Crystal; System; Theory; Remark; Etch product desorption energy [eV]
fluorinated w-ZnO(10-10) (11.9 F/nm²); reaction Zn(acnac)* + F* → Zn vacancy + ZnF(acnac)(g) (acnac = 4-iminopent-2-en-2-olate) at a top Zn atom (originally bonded to 4 F and 1 O), cell area 1.34 nm²; ωB97M-V//r2SCAN+rVV10; "not checked against measurements; the surface is metastable, as it has a lower form"; 2.72
amorphous AlOF; reaction Al(hfac)* + 2 F* → Al vacancy + AlF2(hfac)(g) at a top Al atom (originally bonded to 4 F and 2 O), in a rebuilt form of the surface, 1.39 nm² cell; RPBE//r2SCAN+rVV10; "not checked against measurements; a state may be metastable; one site of one small amorphous model"; 1.60
chlorinated monoclinic HfO2(-111), with 9.2 Cl per nm²; reaction Hf(Me2amd)* + 3 Cl* → Hf vacancy + HfCl3(Me2amd)(g) (Me2amd = N,N'-dimethylacetamidinate) at a top Hf atom (originally bonded to 4 O and 3 Cl), 1.31 nm² cell; HSE06-D3(BJ)//r2SCAN+rVV10; "not checked against measurements; includes the strain of a crowded layer; may include a rearrangement of the surface"; 2.52
NiCl2(10-14) slab with one more NiCl2 unit; reaction Ni(py)2* + 2 Cl* → NiCl2(py)2(g) (py = pyridine) at the added Ni atom (originally bonded to 4 Cl), cell area 1.44 nm²; HSE06-D3(BJ)//r2SCAN+rVV10; "not checked against measurements; a structure isn't fully relaxed; another spin state is close in energy"; 1.94
amorphous Al2O3 with 7.2 F per nm²; reaction Al(C2H5)3* → Al vacancy + Al(C2H5)3(g) at a top Al atom (originally bonded to 2 O and 2 F), 1.11 nm² cell; RPBE//r2SCAN+rVV10; "not checked against measurements; a state may be metastable; one patch of a glass that a learned potential made; the surface is metastable, as it has a lower form"; -0.08
β-ZrF4(100) with one ZrF4 adunit; reaction Zr(py)* + 4 F* → ZrF4(py)(g) (py = pyridine) at the added Zr atom (originally bonded to 6 F), cell area 1.54 nm²; RPBE//r2SCAN+rVV10; not checked against measurements; 0.20
fluorinated monoclinic ZrO2(-111), with 18.0 F per nm²; reaction ZrH2* + 2 F* → Zr vacancy + ZrH2F2(g) at a top Zr atom (originally bonded to already come out onto the surface, 6.4 Å from its site, and has 6 F), in a rebuilt form of the surface, 1.33 nm² cell; HSE06-D3(BJ)//r2SCAN+rVV10; "not checked against measurements; includes a rearrangement of the surface; the surface has many rebuilt forms, and lower ones may exist; the surface is metastable, as it has a lower form"; 3.06
MgF2(110) slab; reaction Mg(HCOO)2* → Mg vacancy + Mg(HCOO)2(g) at a top Mg atom (originally bonded to 5 F), cell area 1.58 nm²; r2SCAN+rVV10; "not checked against measurements; a state may be metastable"; 5.50
LaF3(0001) slab; reaction LaBr* + 2 F* → La vacancy + LaF2Br(g) at a top La atom (originally bonded to 9 F), cell area 1.33 nm²; ωB97M-V//r2SCAN+rVV10; not checked against measurements; 6.71
clean In2O3(111) surface of the bixbyite phase; reaction InCl3(CH3CN)2* + 3 H* (on O) → In vacancy holding 3 H + InCl3(CH3CN)2(g) at a top In atom (originally bonded to 5 O), cell area 1.78 nm²; ωB97M-V//r2SCAN+rVV10; "not checked against measurements; a state may be metastable"; 3.42
Ni(111) with an adatom; reaction Ni(PF3)2* → Ni(PF3)2(g) at the added Ni atom (originally bonded to 3 Ni), cell area 1.30 nm²; RPBE//r2SCAN+rVV10; "not checked against measurements; a state may be metastable"; 1.50
(100) facet of δ-ZnCl2; reaction Zn(TMEDA)* + 2 Cl* → Zn vacancy + ZnCl2(TMEDA)(g) (TMEDA = tetramethylethylenediamine) at a top Zn atom (originally bonded to 4 Cl), cell area 1.82 nm²; ωB97M-V//r2SCAN+rVV10; not checked against measurements; 1.77
Ir(111) with an adatom; reaction IrCl2(PMe3)* → IrCl2(PMe3)(g) at the added Ir atom (originally bonded to 3 Ir), cell area 1.59 nm²; r2SCAN+rVV10; "not checked against measurements; a state may be metastable"; 4.18
MnCl2(10-14) slab; reaction Mn(CH3)* + Cl* → Mn vacancy + MnCl(CH3)(g) at a top Mn atom (originally bonded to 5 Cl), cell area 1.58 nm²; r2SCAN+rVV10; not checked against measurements; 2.20
ScF3(100) at its fivefold site; reaction Sc(NMe2)2* + F* → Sc vacancy + ScF(NMe2)2(g) at a top Sc atom (originally bonded to 5 F), 1.62 nm² cell; ωB97M-V//r2SCAN+rVV10; "not checked against measurements; a state may be metastable; the vacancy's form may be peculiar to r2SCAN+rVV10"; 5.52
GaF3(01-12) slab with one more GaF3 unit; reaction GaCl3* → GaCl3(g) at the added Ga atom (originally bonded to 6 F), cell area 2.01 nm²; r2SCAN+rVV10; not checked against measurements; 2.31